Computed values

[r2SCAN molecular dynamics] reconstructed bare β-Si3N4(0001), one impact of a neutral 25 eV Ar atom, along the normal, targeting a point 0.1 Å from the highest Si, on a line 0.10 Å from Si 0.6 Å below the top and 1.66 Å from N at the top, slab at 0 K, depths under the host's highest atom (negative = above) (remark: one trajectory, not a mean): E_kin of the projectile at 1.2 fs = 25.02 eV, E_kin of the projectile at 7.1 fs = 24.94 eV, E_kin of the projectile at 13 fs = 24.18 eV, E_kin of the projectile at 19.2 fs = 20.20 eV, E_kin of the projectile at 25.2 fs = 6.48 eV, E_kin of the projectile at 31.8 fs = 0.51 eV